Simulation summary

Q: What does RPBE give for Pt4 cluster adsorbed on clean TiN(100) (unreacted with the surface) (remark: the same calculation in r2SCAN+rVV10 missed its lab check; a larger cell may hold a lower, longer shape)?
A: The energy of the heaped or upright form less the flat-lying form is -0.28 eV.

Task: estimate the HSE06+D3(BJ)//r²SCAN+rVV10 result for an adsorbed Cu cluster of 6 atoms on alpha-cristobalite SiO2 (101) having 4.9 Si-CH3 terminations per nm² (unreacted with the surface) (remark: the same calculation in r2SCAN+rVV10 missed its lab check; a lower flat form between the capping groups may have been missed).
Answer: energy of the heaped or upright form less the flat-lying form -0.25 eV